Simulation summary

zincblende GeSi, Be-on-Ge substitution, ordered model, charge -2, no free-carrier scattering, 1e20 defects/cm³ | r2SCAN + T-matrix and Boltzmann transport (remark: this method missed its lab check on dopants that give free carriers; the real, disordered material conducts heat much less well) | phonon thermal conductivity at 300 K with the defect's mass mismatch but unchanged force constants 83.0 W m⁻¹ K⁻¹ | phonon thermal conductivity at 300 K with defect-induced force-constant changes but no mass difference 103 W m⁻¹ K⁻¹
beta-Ga₂O₃, P-on-Ga substitution, charge +2, on the Ga site with 4 O at 1.84 to 1.87 Å, atom: Ga with 6 O at 1.90 to 2.42 Å, 3.6 Å from the defect | r2SCAN ΔSCF (remark: such values missed their lab check, which had only other elements) | Ga 2p BE shift referenced to the same crystallographic site in the pristine host 0.79 eV | ΔEB(Ga 2p) relative to the perfect-crystal Ga site average 0.74 eV | initial-state contribution to the Ga 2p core-level shift relative to the same site in the perfect crystal 0.79 eV | final-state contribution to the Ga 2p core-level shift relative to the same site in the perfect crystal 0.00 eV
hydroxylated (0001) surface of α-Al₂O₃ with a bridging OH density of 15.3 nm⁻², surface O atom (bonded to H and 2 Al, and to Zr of the adsorbate; donating 2 H bonds to O; 0.1 Å above the adsorbate-free surface's top heavy atom) beside intact adsorbed Zr(NEtMe)4, coverage 0.73 per nm² | r2SCAN ΔSCF on r2SCAN+rVV10 geometries (remark: its lab check passed, but had no case like this) | O 1s core ionization energy (relative to the vacuum level of the surface with no adsorbate, calibrated using one experimental peak) 535.48 eV | XPS chemical shift of O 1s from the substrate component 1.24 eV | initial-state contribution to the O 1s core-level shift relative to the substrate peak 0.97 eV | relaxation contribution to the O 1s chemical shift with respect to the substrate peak 0.27 eV
the gas-phase reaction Al(iPr)Cl2 → AlCl2 + iPr | ωB97M(2)//PBE0-D3(BJ) (remark: not checked against measurements) | bond dissociation enthalpy at 298 K 311.7 kJ/mol
beta-Si₃N₄, Nb-on-Si substitution, charge +1, no free-carrier scattering, 1e20 defects/cm³, averaged over directions | r2SCAN + T-matrix and Boltzmann transport (remark: this method missed its lab check on dopants that give free carriers; the defect's scattering is probably a little low; may not be converged in the phonon mesh; this method makes the pure crystal's conductivity far too high) | lattice thermal conductivity (LTC) at T = 200 K 105 W m⁻¹ K⁻¹ | lattice thermal conductivity (LTC) at T = 400 K 61.5 W m⁻¹ K⁻¹ | lattice thermal conductivity (LTC) at T = 600 K 44.9 W m⁻¹ K⁻¹
gaseous VO(OH)2, name: dihydroxooxovanadium | ωB97M-V without VV10//ωB97X-D3(BJ) | dipole moment 0.27 D
aqueous [Ru(SO₄)(H₂O)₅]⁺/[Ru(SO₄)(H₂O)₅] redox couple, ligand, in any protonation state: sulfate | PBE0-D3(BJ)/SMD//B3LYP-D4 with no outer waters and a literature proton hydration energy (remark: the same calculation in ωB97M-V/SMD missed its lab check; the method's mean absolute error on like measurements is 0.38 V; a structure keeps a stray imaginary mode) | standard reduction potential vs. SHE 0.22 V
quartz (SiO₂) (P3₂21), complex formed by an Al-on-Si substitution and an Al-on-Si substitution, charge -1, spin 1/2, about C1 symmetry, nucleus: O with 2 Al at 1.81 to 1.82 Å, with the most spin | DD-PBE0 on HSE06 geometries | isotropic ¹⁷O hyperfine constant A_iso -57.3 MHz | b(¹⁷O) in A∥ = a + 2b -137 MHz | ¹⁷O quadrupolar coupling constant CQ -16.2 MHz | spin density integrated over the atom's Voronoi cell 0.940 electrons
Cr_Se defect in a free-standing 2H-MoSe₂ monolayer | rev-vdW-DF2 (remark: not checked against measurements) | formation energy when neutral (from bcc Cr and solid Se) 4.08 eV
Sb in place of one Mo atom in the top plane of the Mo(110) surface | r2SCAN+rVV10 on rescaled rev-vdW-DF2 geometries (remark: the same calculation in rev-vdW-DF2 missed its lab check on pure metals) | ΔE_sub (Sb from SbH₃(g) − 3/2 H₂(g), Mo to Mo(s)) -3.47 eV | impurity segregation energy, E(this site) − E(same site type 4.4 Å deep) -2.78 eV
wurtzite AlN with Lu on 16.7% of the cation sites, stress-free, one quasi-random Al40Lu8N48 cell, single domain | r2SCAN+rVV10 (remark: this method missed its lab check) | piezoelectric coefficient d33 9.7 pm/V | piezoelectric coefficient d31 -4.0 pm/V | piezoelectric coefficient d15 -3.1 pm/V | effective d33,f of a film clamped by its substrate, along c 6.37 pm/V
F₂ adsorption complex on hydroxylated m-HfO₂(1̄11) (2.3 terminal OH/nm², 2.3 bridging OH/nm², 2.3 H₂O/nm²), coverage 0.76 per nm², reacted: split into 2 × F (on Hf), 1 F-F bond opened | ωB97M-V//r2SCAN+rVV10 (remark: not checked against measurements; other products may be lower) | reactive adsorption energy relative to the gas-phase molecule (negative = exothermic) -3.90 eV
gas-phase reaction AsMe2(OiPr) → AsMe2 + OiPr | ωB97M(2)//PBE0-D3(BJ) (remark: not checked against measurements) | bond dissociation enthalpy at 298 K 315.9 kJ/mol
orthorhombic Li₄Sr₃Sb₄ (Immm), r2SCAN structure, axes a < b < c | r2SCAN + SOC + Boltzmann transport with a constant mean free path (remark: the same calculation in r2SCAN missed its lab check; without dispersion, so weakly bound layers or chains may lie too far apart; a component's sign depends on the scattering that is assumed; so anisotropic that a polycrystal's value can lie far from the mean) | ordinary Hall coefficient for B ∥ a and ωcτ ≪ 1 at 295 K (RH < 0 for electrons) 70.6 ×10⁻¹⁰ m³/C | ordinary Hall coefficient for B ∥ b and ωcτ ≪ 1 at 295 K (RH < 0 for electrons) 267 ×10⁻¹⁰ m³/C | low-field ordinary Hall coefficient RH at 295 K for B ∥ c 7.54 ×10⁻¹⁰ m³/C | orientationally averaged weak-field ordinary Hall coefficient at 295 K 115 ×10⁻¹⁰ m³/C
surface reaction COH_ads → CO_ads + H_ads on single-crystal Ni(111) | r2SCAN+rVV10//rev-vdW-DF2 (remark: not checked against measurements) | reaction energy for separately adsorbed reactants and products -1.08 eV
zb-AlN:In with In on 25% of cation sites, stress-free, one quasi-random Al36In12N48 cell | HSE06 on r2SCAN+rVV10 geometries (remark: not checked against measurements) | relative energy with respect to the wurtzite phase 41.1 meV per formula unit
monoclinic (P21/c) ZrO₂ where Al occupies 3.12% of the cation sites and F occupies 1.56% of the anion sites, stress-free, one quasi-random Zr31AlO63F cell | HSE06 (remark: not checked against measurements) | pseudocubic short-axis length 5.144 Å | intermediate pseudocubic lattice constant 5.177 Å | longest pseudocubic lattice constant 5.332 Å
gas-phase dissociative ionization e⁻ + MoO2Cl(OMe) → MoO2(OMe)⁺ + Cl + 2 e⁻ | ωB97M-V//ωB97X-D3(BJ) (remark: not checked against measurements) | thermochemical threshold at 0 K 12.91 eV
an O vacancy near the interface of monoclinic HfO2(001) on amorphous SiO2, 1.7 Å into the monoclinic HfO2 from interface 2, at a site bonded to 3 Hf | r²SCAN (remark: one site in one model; shallow levels aren't counted) | q_stable at EF = E_VBM of monoclinic HfO₂ 2 e | stable charge with the Fermi level at the CBM of monoclinic HfO₂ 0.00 e
amorphous indium gallium zinc oxide with an atomic ratio of In:Ga:Zn = 4:2:3, O atom (bonded to 3 In and 1 Zn at 2.04 to 2.20 Å), defect-free, quenched sample 1 | r²SCAN (remark: such values missed their lab check; a learned potential made the glass; the sign means little, as η is near 1) | nuclear quadrupole coupling constant C_Q of ¹⁷O 2.29 MHz | EFG asymmetry parameter η 0.94
vacuum-separated ZrO₂ (111) slab containing 5 cation layers and constructed from the monoclinic structure (space group P21/c), with 4 × (O replaced by NH) on each face per 49 Å² cell | r2SCAN+rVV10 (remark: not checked against measurements) | surface stress component parallel to the 7.33 Å lattice vector (positive = tensile) 3.26 N/m | transverse surface stress (90° to the 7.33 Å cell axis, tensile > 0) 1.23 N/m | magnitude of the shear component of the surface stress along the 7.33 Å axis 0.82 N/m
rutile SnO₂(110) fluorinated to 4.7 terminal and 4.7 bridging F/nm² and then modified by replacing 1.6 O/nm² at 2 F per O removed, 1.29 nm² cell | r2SCAN+rVV10 (remark: a rebuilt layer, which a real surface needn't reach; sensitive to the slab's thickness) | average Bader charge before modification on lifted surface Sn bonded to 2 added F 2.68 e | mean Bader charge after the modification, lifted surface Sn bonded to 2 F of the added atoms 2.76 e | mean length of the intact back bonds to F, O before the modification (lifted surface Sn bonded to 2 F of the added atoms) 2.059 Å | mean length of the intact back bonds to F, O after the modification (lifted surface Sn bonded to 2 F of the added atoms) 2.058 Å
alpha-MoSi₂ (I4/mmm), In-on-Si substitution | GGA-PBEsol (remark: not checked against measurements) | lowest principal elastic dipole moment (positive sign: defect expands the lattice) 9.1 eV | intermediate principal elastic dipole component (sign convention: positive = expansive) 9.1 eV | P1 (elastic dipole principal values ordered P1 ≥ P2 ≥ P3, positive for dilatation of the crystal) 18.1 eV
(301) twin interface in NiSi (MnP type) | GGA-PBEsol (remark: not checked against measurements) | σGB (grain boundary energy) 0.727 J m⁻²